Computed values

WTaSSe3 (Cm, no. 8), vanadium-for-tantalum substitution (next to 1 S and 5 Se), 1 out of 4 by rVV10 → DOS within ~0.4 eV of EF 0.330 states/eV per atom, spin polarisation in the vicinity of the Fermi level -3.14 %, net μ_spin per cell 1.903 μB, largest on-site spin moment 1.169 μB
Ta3W2N5 (Amm2), neutral N vacancy (site 1 of 5), 50-atom cell by r²SCAN+SOC → DOS within ~0.4 eV of EF 0.283 states/eV per atom